Crystal, Case, Functional, Remark, Result
CH₂-bridged OSG (SiCOH) with CH₂ at 25% of the bridging sites (modeled as Si₃₂C₁₆O₄₈H₃₂), "reaction Si-O + H2O → Si-OH + H-O of one molecule with one Si-O bond, at one 1.63 Å bond picked as typical, with the attacked Si bonded to 2 O and 2 C, and the leaving O to 2 Si at an angle of 145° to the bond", transition-state theory on r2SCAN+rVV10, "not checked against measurements; the glass is a bond-switching model; rough, as the saddle's unstable mode wasn't resolved; no tunnelling or back reaction", "pre-exponential factor including the ZPE term at 25 °C (log10 of the value in s⁻¹) 11.6; lg k at 400 °C (rate constant k in s⁻¹, reactant molecule already beside the bond) -3.5; log10 per-bond rate (s⁻¹, equilibrated with 1 bar of gas, 400 °C) -6.4; pre-exponential factor including the ZPE term at 400 °C (log10 of the value in s⁻¹) 11.3; lg k at 900 °C (rate constant k in s⁻¹, reactant molecule already beside the bond) 2.7; log10 per-bond rate (s⁻¹, equilibrated with 1 bar of gas, 900 °C) -1.5"
borosilicate glass (BSG) with 4 B atoms per 15 Si atoms (Si₃₀B₈O₇₂ cell), "reaction B-O + H2O → B-OH + H-O of one molecule with one B-O bond, at one 1.36 Å bond picked as typical, with the attacked B bonded to 3 O, and the leaving O to 1 B and 1 Si at an angle of 125° to the bond", transition-state theory on r2SCAN+rVV10, not checked against measurements; the glass is a bond-switching model; no tunnelling or back reaction, "pre-exponential factor including the ZPE term at 25 °C (log10 of the value in s⁻¹) 14.5; lg k at 400 °C (rate constant k in s⁻¹, reactant molecule already beside the bond) 5.2; log10 per-bond rate (s⁻¹, equilibrated with 1 bar of gas, 400 °C) -0.2; pre-exponential factor including the ZPE term at 400 °C (log10 of the value in s⁻¹) 13.5; lg k at 900 °C (rate constant k in s⁻¹, reactant molecule already beside the bond) 8.5; log10 per-bond rate (s⁻¹, equilibrated with 1 bar of gas, 900 °C) 2.0"
OSG network (SiCOH) of composition Si₂₇C₁₈O₄₅H₅₄ with 1.5 silicon atoms per CH3 group, "reaction Si-CH3 + NH3 → Si-NH2 + CH4 of one molecule with one Si-CH3 bond, at one 1.83 Å bond picked for a low product, with the attacked Si bonded to 3 O and 1 C, and the leaving C to 3 H and 1 Si at angles of 110°, 111° and 113° to the bond", transition-state theory on r2SCAN+rVV10, not checked against measurements; the glass is a bond-switching model; no tunnelling or back reaction, pre-exponential factor including the ZPE term at 900 °C (log10 of the value in s⁻¹) 11.8
"hydrogenated amorphous silicon carbonitride (a-SiCN:H, 39 at.% H, Si₃₆N₂₂C₂₈H₅₄ cell)", "reaction Si-C + NH3 → Si-NH2 + H-C of one molecule with one Si-C bond, at one 1.85 Å bond picked as typical, with the attacked Si bonded to 1 H, 1 N and 2 C, and the leaving C to 1 H and 3 Si at angles of 106°, 110° and 116° to the bond", transition-state theory on r2SCAN+rVV10, not checked against measurements; the glass is a bond-switching model; other bonds change too; no tunnelling or back reaction, pre-exponential factor including the ZPE term at 900 °C (log10 of the value in s⁻¹) 12.0
a-SiC:H with 42 at.% H (modeled as Si₄₀C₄₄H₆₀), "reaction Si-CH3 + H2O → Si-OH + CH4 of one molecule with one Si-CH3 bond, at one 1.88 Å bond picked for a low transition state, with the attacked Si bonded to 2 C and 2 Si, and the leaving C to 3 H and 1 Si at angles of 108°, 109° and 114° to the bond", transition-state theory on r2SCAN+rVV10, not checked against measurements; the glass is a bond-switching model; no tunnelling or back reaction, pre-exponential factor including the ZPE term at 900 °C (log10 of the value in s⁻¹) 11.5
non-crystalline Al₂O₃, "reaction Al-O + CH3OH → Al-OCH3 + H-O of one molecule with one Al-O bond, at one 1.73 Å bond picked for a low transition state, with the attacked Al bonded to 4 O, and the leaving O to 3 Al at angles of 127° and 134° to the bond", transition-state theory on r2SCAN+rVV10, "not checked against measurements; a learned potential made the glass; other bonds change too; includes the molecule's move from another atom, where it may react more easily; the attacked bond doesn't fully break; no tunnelling or back reaction", pre-exponential factor including the ZPE term at 25 °C (log10 of the value in s⁻¹) 14.5; pre-exponential factor including the ZPE term at 400 °C (log10 of the value in s⁻¹) 13.9; pre-exponential factor including the ZPE term at 900 °C (log10 of the value in s⁻¹) 13.7
Si₃₂P₄O₇₄ supercell representing PSG with Si/P = 8, "reaction Si-O + NH3 → Si-NH2 + H-O of one molecule with one Si-O bond, at one 1.6 Å bond picked as typical, with the attacked Si bonded to 4 O, and the leaving O to 2 Si at an angle of 161° to the bond", transition-state theory on r2SCAN+rVV10, not checked against measurements; the glass is a bond-switching model; the attacked bond doesn't fully break; no tunnelling or back reaction, pre-exponential factor including the ZPE term at 900 °C (log10 of the value in s⁻¹) 10.4
non-crystalline SiO₂ of normal mass density from a bond-switching simulation, "reaction Si-O + HF → Si-F + H-O of one molecule with one Si-O bond, at one 1.64 Å bond picked for a low product, with the attacked Si bonded to 4 O, and the leaving O to 2 Si at an angle of 143° to the bond", transition-state theory on r2SCAN+rVV10, not checked against measurements; the glass is a bond-switching model; no tunnelling or back reaction, "pre-exponential factor including the ZPE term at 25 °C (log10 of the value in s⁻¹) 12.8; lg k at 400 °C (rate constant k in s⁻¹, reactant molecule already beside the bond) 4.9; log10 per-bond rate (s⁻¹, equilibrated with 1 bar of gas, 400 °C) 1.2; pre-exponential factor including the ZPE term at 400 °C (log10 of the value in s⁻¹) 11.9; lg k at 900 °C (rate constant k in s⁻¹, reactant molecule already beside the bond) 7.6; log10 per-bond rate (s⁻¹, equilibrated with 1 bar of gas, 900 °C) 3.0"
non-crystalline As₂Se₃, "reaction As-As + H2O → As-OH + H-As of one molecule with one As-As bond, at one 2.57 Å bond picked as typical, with the attacked As bonded to 2 Se and 1 As, and the leaving As to 2 Se and 1 As at angles of 96° and 97° to the bond", transition-state theory on r2SCAN+rVV10, not checked against measurements; a learned potential made the glass; the highest of 2 saddles; a higher saddle may lie on the way; no tunnelling or back reaction, "pre-exponential factor including the ZPE term at 25 °C (log10 of the value in s⁻¹) 14.1; lg k at 400 °C (rate constant k in s⁻¹, reactant molecule already beside the bond) -3.6; log10 per-bond rate (s⁻¹, equilibrated with 1 bar of gas, 400 °C) -9.5; pre-exponential factor including the ZPE term at 400 °C (log10 of the value in s⁻¹) 12.9; lg k at 900 °C (rate constant k in s⁻¹, reactant molecule already beside the bond) 3.1; log10 per-bond rate (s⁻¹, equilibrated with 1 bar of gas, 900 °C) -3.1"
amorphous SiOCN with 11% H (modelled as Si40O40N18C10H14), "reaction Si-C + H2O → Si-OH + H-C of one molecule with one Si-C bond, at one 1.88 Å bond picked as typical, with the attacked Si bonded to 2 O, 1 N and 1 C, and the leaving C to 2 H and 2 Si at angles of 106°, 106° and 129° to the bond", transition-state theory on r2SCAN+rVV10, not checked against measurements; the glass is a bond-switching model; no tunnelling or back reaction, pre-exponential factor including the ZPE term at 900 °C (log10 of the value in s⁻¹) 12.0
a-SiN:H with 20 at.% H (Si₄₄N₆₂H₂₆ model), "reaction Si-N + H2 → Si-H + H-N of one molecule with one Si-N bond, at one 1.71 Å bond picked as typical, with the attacked Si bonded to 4 N, and the leaving N to 3 Si at angles of 111° and 131° to the bond", transition-state theory on r2SCAN+rVV10, not checked against measurements; the glass is a bond-switching model; other bonds change too; the highest of 2 saddles; the attacked bond doesn't fully break; no tunnelling or back reaction, "pre-exponential factor including the ZPE term at 25 °C (log10 of the value in s⁻¹) 11.8; lg k at 400 °C (rate constant k in s⁻¹, reactant molecule already beside the bond) -3.4; log10 per-bond rate (s⁻¹, equilibrated with 1 bar of gas, 400 °C) -12.8; pre-exponential factor including the ZPE term at 400 °C (log10 of the value in s⁻¹) 11.8; lg k at 900 °C (rate constant k in s⁻¹, reactant molecule already beside the bond) 2.9; log10 per-bond rate (s⁻¹, equilibrated with 1 bar of gas, 900 °C) -4.8"
fluorosilicate glass (SiOF) with 7% F (modelled as Si36F8O68), "reaction Si-O + HF → Si-F + H-O of one molecule with one Si-O bond, at one 1.62 Å bond picked as typical, with the attacked Si bonded to 4 O, and the leaving O to 2 Si at an angle of 142° to the bond", transition-state theory on r2SCAN+rVV10, not checked against measurements; the glass is a bond-switching model; no tunnelling or back reaction, "pre-exponential factor including the ZPE term at 25 °C (log10 of the value in s⁻¹) 12.6; lg k at 400 °C (rate constant k in s⁻¹, reactant molecule already beside the bond) 1.2; log10 per-bond rate (s⁻¹, equilibrated with 1 bar of gas, 400 °C) -1.4; pre-exponential factor including the ZPE term at 400 °C (log10 of the value in s⁻¹) 11.8; lg k at 900 °C (rate constant k in s⁻¹, reactant molecule already beside the bond) 5.4; log10 per-bond rate (s⁻¹, equilibrated with 1 bar of gas, 900 °C) 1.5"
non-crystalline Si₂N₂O, "reaction Si-O + HBr → Si-Br + H-O of one molecule with one Si-O bond, at one 1.63 Å bond picked as typical, with the attacked Si bonded to 2 O and 2 N, and the leaving O to 2 Si at an angle of 135° to the bond", transition-state theory on r2SCAN+rVV10, not checked against measurements; a learned potential made the glass; the highest of 2 saddles; no tunnelling or back reaction, "pre-exponential factor including the ZPE term at 25 °C (log10 of the value in s⁻¹) 14.0; lg k at 400 °C (rate constant k in s⁻¹, reactant molecule already beside the bond) 11.2; log10 per-bond rate (s⁻¹, equilibrated with 1 bar of gas, 400 °C) -22.2; pre-exponential factor including the ZPE term at 400 °C (log10 of the value in s⁻¹) 13.6; lg k at 900 °C (rate constant k in s⁻¹, reactant molecule already beside the bond) 12.1; log10 per-bond rate (s⁻¹, equilibrated with 1 bar of gas, 900 °C) -10.4"
"SiBCN glass (H atomic fraction 8%, model stoichiometry Si₂₈B₂₄N₅₄C₈H₁₀)", "reaction B-N + H2O → B-OH + H-N of one molecule with one B-N bond, at one 1.45 Å bond picked for a low transition state, with the attacked B bonded to 3 N, and the leaving N to 1 H and 2 B at angles of 104° and 118° to the bond", transition-state theory on r2SCAN+rVV10, "not checked against measurements; the glass is a bond-switching model; other bonds change too; includes the molecule's move from another atom, where it may react more easily; the attacked bond doesn't fully break; no tunnelling or back reaction", pre-exponential factor including the ZPE term at 25 °C (log10 of the value in s⁻¹) 15.3; pre-exponential factor including the ZPE term at 400 °C (log10 of the value in s⁻¹) 14.3; pre-exponential factor including the ZPE term at 900 °C (log10 of the value in s⁻¹) 14.1
amorphous GeSe2, "reaction Se-Se + HF → Se-F + H-Se of one molecule with one Se-Se bond, at one 2.36 Å bond picked as typical, with the attacked Se bonded to 1 Se and 1 Ge, and the leaving Se to 1 Ge and 1 Se at an angle of 98° to the bond", transition-state theory on r2SCAN+rVV10, not checked against measurements; a learned potential made the glass; the attacked bond doesn't fully break; a higher saddle may lie on the way; no tunnelling or back reaction, pre-exponential factor including the ZPE term at 900 °C (log10 of the value in s⁻¹) 12.1
sp²-bonded a-BN, "reaction B-N + H2 → B-H + H-N of one molecule with one B-N bond, at one 1.45 Å bond picked as typical, with the attacked B bonded to 3 N, and the leaving N to 3 B at angles of 116° and 130° to the bond", transition-state theory on r2SCAN+rVV10, not checked against measurements; the glass is a bond-switching model; the attacked bond doesn't fully break; no tunnelling or back reaction, pre-exponential factor including the ZPE term at 900 °C (log10 of the value in s⁻¹) 12.5
amorphous SiOₓ with x = 1.75 (modelled as Si40O70), "reaction Si-O + HF → Si-F + H-O of one molecule with one Si-O bond, at one 1.62 Å bond picked as typical, with the attacked Si bonded to 4 O, and the leaving O to 2 Si at an angle of 125° to the bond", transition-state theory on r2SCAN+rVV10, not checked against measurements; the glass is a bond-switching model; the attacked bond doesn't fully break; no tunnelling or back reaction, pre-exponential factor including the ZPE term at 900 °C (log10 of the value in s⁻¹) 11.9
"hydrogenated amorphous silicon carbonitride (a-SiCN:H, 21 at.% H, Si₄₆N₃₂C₂₆H₂₈ cell)", "reaction Si-N + HF → Si-F + H-N of one molecule with one Si-N bond, at one 1.79 Å bond picked for a low product, with the attacked Si bonded to 1 H and 3 N, and the leaving N to 3 Si at angles of 89° and 120° to the bond", transition-state theory on r2SCAN+rVV10, not checked against measurements; the glass is a bond-switching model; the highest of 2 saddles; no tunnelling or back reaction, pre-exponential factor including the ZPE term at 25 °C (log10 of the value in s⁻¹) 12.7; pre-exponential factor including the ZPE term at 400 °C (log10 of the value in s⁻¹) 12.6; pre-exponential factor including the ZPE term at 900 °C (log10 of the value in s⁻¹) 12.6
amorphous SiO₂ with one OH group per six Si atoms (Si₃₆O₇₅H₆ model), "reaction Si-OH + HCl → Si-Cl + H2O of one molecule with one Si-OH bond, at one 1.62 Å bond picked as typical, with the attacked Si bonded to 4 O, and the leaving O to 1 H and 1 Si at an angle of 114° to the bond", transition-state theory on r2SCAN+rVV10, not checked against measurements; the glass is a bond-switching model; the highest of 2 saddles; no tunnelling or back reaction, "pre-exponential factor including the ZPE term at 25 °C (log10 of the value in s⁻¹) 10.8; lg k at 400 °C (rate constant k in s⁻¹, reactant molecule already beside the bond) 1.2; log10 per-bond rate (s⁻¹, equilibrated with 1 bar of gas, 400 °C) -2.7; pre-exponential factor including the ZPE term at 400 °C (log10 of the value in s⁻¹) 11.7; lg k at 900 °C (rate constant k in s⁻¹, reactant molecule already beside the bond) 6.0; log10 per-bond rate (s⁻¹, equilibrated with 1 bar of gas, 900 °C) 0.7"
silicon-rich hydrogenated amorphous silicon nitride (SiN:H) with 13% H (modelled as Si52N56H16), "reaction Si-N + NH3 → Si-NH2 + H-N of one molecule with one Si-N bond, at one 1.78 Å bond picked for a low transition state, with the attacked Si bonded to 3 N and 1 Si, and the leaving N to 3 Si at angles of 103° and 113° to the bond", transition-state theory on r2SCAN+rVV10, not checked against measurements; the glass is a bond-switching model; no tunnelling or back reaction, pre-exponential factor including the ZPE term at 900 °C (log10 of the value in s⁻¹) 13.8
non-crystalline Si₄O₅N₂, "reaction Si-N + HF → Si-F + H-N of one molecule with one Si-N bond, at one 1.84 Å bond picked for a low product, with the attacked Si bonded to 3 O and 1 N, and the leaving N to 3 Si at angles of 110° and 142° to the bond", transition-state theory on r2SCAN+rVV10, "not checked against measurements; a learned potential made the glass; rough, as the saddle's unstable mode wasn't resolved; no tunnelling or back reaction", "pre-exponential factor including the ZPE term at 25 °C (log10 of the value in s⁻¹) 13.4; lg k at 400 °C (rate constant k in s⁻¹, reactant molecule already beside the bond) 10.6; log10 per-bond rate (s⁻¹, equilibrated with 1 bar of gas, 400 °C) 4.0; pre-exponential factor including the ZPE term at 400 °C (log10 of the value in s⁻¹) 13.1; lg k at 900 °C (rate constant k in s⁻¹, reactant molecule already beside the bond) 11.5; log10 per-bond rate (s⁻¹, equilibrated with 1 bar of gas, 900 °C) 4.7"
borophosphosilicate glass with three B and two P to 14 Si (modelled as Si28B6P4O75), "reaction B-O + HF → B-F + H-O of one molecule with one B-O bond, at one 1.36 Å bond picked for a low transition state, with the attacked B bonded to 3 O, and the leaving O to 1 B and 1 Si at an angle of 139° to the bond", transition-state theory on r2SCAN+rVV10, not checked against measurements; the glass is a bond-switching model; the attacked bond doesn't fully break; no tunnelling or back reaction, "pre-exponential factor including the ZPE term at 25 °C (log10 of the value in s⁻¹) 13.9; lg k at 400 °C (rate constant k in s⁻¹, reactant molecule already beside the bond) 5.5; log10 per-bond rate (s⁻¹, equilibrated with 1 bar of gas, 400 °C) 1.8; pre-exponential factor including the ZPE term at 400 °C (log10 of the value in s⁻¹) 13.0; lg k at 900 °C (rate constant k in s⁻¹, reactant molecule already beside the bond) 8.4; log10 per-bond rate (s⁻¹, equilibrated with 1 bar of gas, 900 °C) 3.4"
Si₂₂C₂₂O₃₃H₆₆ supercell representing low-k OSG (SiCOH) with one terminal methyl per Si, "reaction Si-O + HF → Si-F + H-O of one molecule with one Si-O bond, at one 1.64 Å bond picked for a low transition state, with the attacked Si bonded to 2 O and 2 C, and the leaving O to 2 Si at an angle of 137° to the bond", transition-state theory on r2SCAN+rVV10, not checked against measurements; the glass is a bond-switching model; the highest of 2 saddles; no tunnelling or back reaction, "pre-exponential factor including the ZPE term at 25 °C (log10 of the value in s⁻¹) 12.7; lg k at 400 °C (rate constant k in s⁻¹, reactant molecule already beside the bond) 4.2; log10 per-bond rate (s⁻¹, equilibrated with 1 bar of gas, 400 °C) 0.9; pre-exponential factor including the ZPE term at 400 °C (log10 of the value in s⁻¹) 12.3; lg k at 900 °C (rate constant k in s⁻¹, reactant molecule already beside the bond) 7.5; log10 per-bond rate (s⁻¹, equilibrated with 1 bar of gas, 900 °C) 2.9"
amorphous Al2SiO5, "reaction Si-O + NH3 → Si-NH2 + H-O of one molecule with one Si-O bond, at one 1.61 Å bond picked as typical, with the attacked Si bonded to 4 O, and the leaving O to 1 Si and 1 Al at an angle of 150° to the bond", transition-state theory on r2SCAN+rVV10, "not checked against measurements; a learned potential made the glass; other bonds change too; the highest of 2 saddles; includes the molecule's move from another atom, where it may react more easily; the attacked bond doesn't fully break; a higher saddle may lie on the way; no tunnelling or back reaction", pre-exponential factor including the ZPE term at 25 °C (log10 of the value in s⁻¹) 14.0; pre-exponential factor including the ZPE term at 400 °C (log10 of the value in s⁻¹) 13.5; pre-exponential factor including the ZPE term at 900 °C (log10 of the value in s⁻¹) 13.4